DFT results

compound & symmetry & method & net magnetization [μ_B/atom] \\
\hline
rhombohedral Na3PbF6 & R3 & r²SCAN & 0.00 \\
hexagonal CsCr3F9 & P6/mmm & r2SCAN+U & 0.77 \\
SrPa2F11 & Ibam & r²SCAN & 0.07 \\
orthorhombic BaSr7Co2Fe6O24 & Amm2 & r2SCAN+U & 0.75 \\
double perovskite La2CoFeO6 & R-3 & r2SCAN+U & 0.50 \\
orthorhombic NaCeMnS3 & Pnma & r²SCAN & 0.00 \\
tetragonal PuOSe & P4/nmm & r²SCAN & 0.00 \\
tetragonal Fe2GaSi & P4/mmm & r²SCAN & 0.07 \\
tetragonal FeRh4ZnGa2 & P4/mmm & r²SCAN & 0.57 \\
Bi2MgCrO6 & P-1 & r2SCAN+U & 0.20 \\
hexagonal YCoP & P63/mmc & r²SCAN & 0.17 \\
monoclinic Cs2AgCu2Br6 & C2/m & r2SCAN+U+rVV10 & 0.00 \\
tetragonal RhPd3Pt4 & I4/mmm & r²SCAN & 0.37 \\
orthorhombic Li5TiCl8 & Cmmm & r2SCAN+U & 0.00 \\
PaPuBr6 & C2/m & r2SCAN+rVV10 & 0.88 \\
monoclinic Ta2VPd8 & C2/m & r²SCAN & 0.00 \\